PBEsol on HSE06 geometries predicts that the (S<sub>N</sub> + B<sub>Al</sub>) complex in AlN (aluminum nitride) (charge 0, spin 1/2, about Cs symmetry, nucleus: Al with 4 N at 1.88 to 1.92 Å, 2.49 Å from the atom with the most spin, mean of 2 alike) (remark: this charge is never the stable one; the isotropic part lacks core polarization) has an isotropic hyperfine parameter a for ²⁷Al of -1.72 MHz and a ²⁷Al dipolar hyperfine coupling b (A<sub>∥</sub> = a<sub>iso</sub> + 2b) of 5.17 MHz.